{"compound": "IrMo2Nb3Te8", "space_group": "No. 1", "method": "r2SCAN+rVV10", "volumetric mass density [g cm⁻³]": 7.61, "energy relative to competing phases [meV atom⁻¹]": 84, "cohesive energy [eV/atom]": 4.67, "Fermi-level density of states [per eV per atom]": 0.28}